First-principles data

- Cl⁻ production by DEA to gas-phase RhCl4 with RhCl3 as the neutral fragment: ωB97M-V//ωB97X-D3(BJ) (remark: not checked against measurements; a ground state's spin is unsure) reaction threshold energy from thermochemistry at 0 K -1.82 eV
- polar orthorhombic HfO2 in #29, As at an interstitial site (As_i): HSE06 (remark: a lower state may be missing; this method missed its lab check) most positive stable charge state 5 e
- surface reaction cyclo[C(CHC)CCCHCH](a) → CCHCHC(C)CHC(a) on the Rh(211) facet: optB88-vdW//rev-vdW-DF2 (remark: the same calculation in rev-vdW-DF2 missed its lab check) activation energy from the adsorbed reactant 0.56 eV
- ordered Hf0.5Zr0.5O2 in #7, complex of a substitutional Si impurity at the Hf site and a vacant O site (SiHf–VO), polar orthorhombic, layer-by-layer Hf/Zr ordering on (001), defect charge 0, O site (nearest neighbors: 2 Hf at 2.04–2.13 Å, 1 Zr at 2.17 Å): r2SCAN Bader partial charge q on one oxygen atom lying 2.1 Å from the defect center -1.49 e, Bader partial charge q on one oxygen atom lying 2.2 Å from the defect center -1.49 e, Bader partial charge q on one oxygen atom lying 2.4 Å from the defect center -1.49 e, Bader partial charge q on one oxygen atom lying 2.5 Å from the defect center -1.27 e, Bader partial charge q on one oxygen atom lying 2.6 Å from the defect center -1.28 e, Bader partial charge q on one hafnium atom lying 2.9 Å from the defect center 2.56 e
- amorphous Al2O3, one Ne atom, at one cell's bottleneck, in a ring of 4 Al and 4 O atoms, centred 1.62 Å from the nearest atom of the undisturbed glass, closest contact Ne to O 2.19 Å, at the transition state: r²SCAN+rVV10 (remark: a learned potential made the glass; bonds of the glass change) Ne Bader charge -0.09 e, maximum atomic displacement of the glass 0.83 Å, E_strain (glass) 1.07 eV
- wurtzite ZnO with Ca on 8.33% of the cation sites, stress-free, one quasi-random Zn44Ca4O48 cell: r2SCAN (remark: the same calculation in r2SCAN+rVV10 missed its lab check) ε_∞ perpendicular to c 4.16, ε∞ (E ∥ c) 4.22
- wurtzite AlN in #186, migration of the Mg_Al–Va_Al pair, path: the lowest for long-range travel within one plane, charge -4: HSE06 (remark: the pair may not be bound; a rival form or path lies close; not checked against measurements) migration volume (positive if pressure raises the barrier) -2.2 Å³, rate of change of the diffusion barrier with equibiaxial tensile strain in the (001) plane 89 meV/%, smallest signed change in migration barrier per unit tensile strain over all orientations, uniaxial stress along [100] -38 meV/%, largest (most positive) strain coefficient of the migration energy among orientations, under uniaxial tension along [100] 132 meV/%
- C adatom on Al/Rh-terminated RhAl(110): rev-vdW-DF2 shortest C-Al distance (adsorbate C, surface Al) 1.91 Å, shortest C-Rh distance (adsorbate C, surface Rh) 2.10 Å
- amorphous In-Ga mixed oxide with a molar In-to-Ga ratio of 1:2, O atom (bonded to 2 In and 2 Ga; 2.43 Å from the defect) at an O vacancy (charge +2; the missing O was bonded to 1 In and 2 Ga; nearest metals In at 1.9 Å, Ga at 2.0 Å, Ga at 2.1 Å, In at 3.3 Å and In at 3.4 Å): HSE06 on r²SCAN geometries (remark: such values missed their lab check; a learned potential made the glass; includes a lasting rearrangement of the glass) C_Q(¹⁷O) -1.38 MHz
- amorphous phase of In-Ga-Zn-O with 2:1:2 cation stoichiometry, In atom (bonded to 5 O and 1 H; to 6 O without the defect; 2.24 Å from the defect) at an O vacancy holding one H (charge +1; as H on metal; the missing O was bonded to 2 In and 2 Zn; nearest metals Zn at 1.8 Å, Zn at 1.9 Å, In at 2.2 Å, In at 2.6 Å and Ga at 3.4 Å): r2SCAN (remark: such values missed their lab check, which had only other elements; a learned potential made the glass) indium-115 quadrupolar coupling C_Q -202 MHz, electric field gradient asymmetry parameter 0.79
- HCHO adsorbed on Si-terminated IrSi(011) (axes b < a < c): rev-vdW-DF2 shortest C-Ir distance (adsorbate C, surface Ir) 2.17 Å, shortest C-Si distance (adsorbate C, surface Si) 2.37 Å, shortest O-Si distance (adsorbate O, surface Si) 1.67 Å, C–H bond distance in the adsorbate 1.10 Å, C–O bond distance in the adsorbate 1.44 Å
- Nb2N in #162, substitutional Cu impurity at the Nb site (CuNb), Δμ_i ≤ 0 and vacancy E_f ≥ 0 as the only bounds on the rich limits, no limits from other compounds: r2SCAN (remark: not checked against measurements) Cu impurity formation energy in the Nb-rich limit, referenced to bulk Cu 2.63 eV, Cu impurity formation energy in the N-rich limit, referenced to bulk Cu 1.05 eV
- Ru(0001) (clean surface), reaction Ru(EtCp)2 → C14H17Ru* + H* (by C-H scission; Ru(EtCp)2 = bis(ethylcyclopentadienyl)ruthenium), 1.01 nm² surface unit cell: rev-vdW-DF2//r²SCAN+rVV10 (remark: r2SCAN+rVV10 missed its lab check on barriers; a higher saddle may lie on the way; crowded by its periodic images) TS energy relative to separated reactants -1.83 eV
- OH on S's site in free-standing monolayer GaS: rev-vdW-DF2 (remark: such values missed their lab check) (+/0) defect level above the top of the valence band 1.50 eV, (+/0) defect level below the bottom of the conduction band 0.92 eV, vacuum-referenced (+1/0) charge transition level -4.94 eV, (0/-) defect level above the top of the valence band 1.70 eV, (0/-) defect level below the bottom of the conduction band 0.73 eV, vacuum-referenced (0/-1) charge transition level -4.74 eV
- NiCl2(10-14) surface, reaction NiH* + Cl* + H2(g) → NiH2* + HCl(g) at a top Ni atom (originally bonded to 5 Cl), surface unit cell of 1.44 nm²: rev-vdW-DF2//r²SCAN+rVV10 (remark: not checked against measurements; a state may be metastable; includes a rearrangement of the surface; its electronic state is in doubt) energy of reaction for ligand uptake 0.45 eV
- F⁻-induced scission of the Hf–O bond of Hf(OH)3-OSi(OH)3 (a model cluster for Hf silicate) in water, 3 additional explicit water molecules, 1 M etchant, pathway in which the metal first binds the incoming group: ωB97M-V/SMD//B3LYP-D4 (remark: this method missed its lab check; includes the metal's uptake of water; the metal may hold too few waters; forms with a further bridge, which can be much lower, were left out) Gibbs free energy of the reactant complex relative to the separated reactants at 25 °C -22.0 kJ/mol, Gibbs energy of activation Δ‡G for TS1 measured from the isolated reactants (formation of the Hf-F bond, 25 °C) 1.9 kJ/mol, relative Gibbs energy of intermediate 1 (bond intact, new group other than H2O on the metal center, 25 °C, separated reactants = 0) -73.8 kJ/mol, ΔG(TS2, 2 H transfers) vs. separated reactants at 25 °C -35.2 kJ/mol, ΔG of the second intermediate vs. separated reactants (bond intact, new ligand other than H2O on the metal, 25 °C) -44.9 kJ/mol, Gibbs free energy of TS3 (Hf-O bond cleavage) relative to the separated reactants at 25 °C -19.8 kJ/mol
- gas-phase reaction TiCl4 + Si(CH3)(OSiH3)3 → Ti(CH3)Cl3 + SiCl(OSiH3)3, second reactant: a molecular model of a methyl; surface modeled: a low-k organosilicate: ωB97M-V//ωB97X-D3(BJ) (remark: not checked against measurements) ΔH of reaction at 298 K 56.6 kJ/mol, Δ_rG(100 °C, 1 bar) 41.9 kJ/mol, Δ_rG(200 °C, 1 bar) 38.6 kJ/mol, Δ_rG(300 °C, 1 bar) 35.3 kJ/mol, Δ_rG(400 °C, 1 bar) 32.1 kJ/mol
- mono-H-terminated Si(100)-(2×1) (one H bonded to each dimer atom), etch step (*Ge)2(*SiH)SiH + H2O2(g) → (*Ge)2SiH(OH) + *SiH(OH) (H2O2 breaking the Si-Si dimer bond; Ge in place of two of the site's Si neighbours), surface unit cell of 1.18 nm²: rev-vdW-DF2//r²SCAN+rVV10 (remark: r2SCAN+rVV10 missed its lab check on barriers; a higher saddle may lie on the way; a lower path may exist; its electronic state is in doubt; other bonds change too; the etchant has already bound at the start; the saddle covers only part of the step; the saddle may be that of another motion) reverse activation barrier, E_a,rev 5.24 eV
- a single Cu adatom on Ta(110) with In in a quarter of its top layer: r²SCAN+rVV10 (remark: the added element's arrangement is assumed) distance to the closest Ta atom at the energetically most favorable site 2.58 Å, Δz from the clean surface's topmost atom, at the most stable binding site 1.36 Å, Bader charge in the ground-state adsorption site -0.44 e, magnitude of the Hirshfeld atomic spin population N↑ − N↓ of the adatom at the minimum-energy site 0.00 Bohr magnetons
- amorphous phase of In-Ga-Zn-O with 4:2:3 cation stoichiometry, In atom (bonded to 4 O and 1 H; to 5 O without the defect; 2.00 Å from the defect) at an O vacancy holding one H (charge +1; as H on metal; the missing O was bonded to 1 In, 1 Ga and 1 Zn; nearest metals Ga at 1.8 Å, In at 2.1 Å, Zn at 2.4 Å, In at 3.2 Å and Zn at 3.3 Å): r2SCAN (remark: such values missed their lab check, which had only other elements; a learned potential made the glass) indium-115 quadrupolar coupling C_Q 117 MHz, electric field gradient asymmetry parameter 0.41
- a 2-atom In cluster on Cu(100), lowest form found, unreacted with the surface: RPBE (remark: the same calculation in r2SCAN+rVV10 missed its lab check) cluster binding energy per atom vs. separated adatoms on the surface (positive = bound) 0.00 eV, E_(N−1) + E_1 − E_N (adsorbed clusters and isolated adatom) -0.01 eV, average binding energy per atom of the supported cluster, free-atom reference (positive = bound) 2.29 eV
- W_In with added H near the a-HfO2/a-In3GaZn2O8 interface, a-In3GaZn2O8 side of interface 1, d = 3.0 Å: HISS (remark: one site in one model; not checked against measurements) E_b(H) at constant q = +2 (vs. free H atom, E_b > 0 means bound) 1.76 eV, binding energy with respect to atomic H (positive = exothermic binding) at E_F = E_C of amorphous In3GaZn2O8 2.31 eV
- a (001) superlattice of rutile TiO2 and SiO2, 5 and 1 cation planes in turn, stress-free, space group C2/m, the ideal rutile cell's axes a ≤ b, single domain at 0 K and fixed strain: r²SCAN+rVV10 with PBEsol's Born charges and ε∞ (remark: this method missed its lab check; undoped rutile TiO2 comes out much too soft) mean static relative permittivity 92.7, out-of-plane static relative permittivity 112, static relative permittivity along the a axis 82.8, static dielectric constant along b 82.8, c-axis static dielectric constant 112
- a Si dangling bond (backed by two O and one Si) near the interface of SiO2 on Si0.75Ge0.25(110) strained to Si, 1.4 Å into the amorphous SiO2 from interface 1, total charge 0, reaction: Si• + NH3 → Si-NH2 + H: HISS (remark: one path at one site in one model; the released atom ends up bonded, not free; an end point may not be fully relaxed; more than one step, with one saddle converged; the path dips below its end; not checked against measurements) reverse energy barrier 0.61 eV